Calculated properties

RPBE on r²SCAN geometries predicts that Pd_Si in zirconium disilicide in Cmcm, no. 63 (most favorable crystallographically distinct site, rich conditions limited only by the pure elements or spontaneous vacancies, no other intermetallics or compounds included) (remark: not checked against measurements) has a Pd impurity formation energy in the Zr-rich limit, referenced to bulk Pd of -1.44 eV and a Pd impurity formation energy in the Si-rich limit, referenced to bulk Pd of -0.61 eV.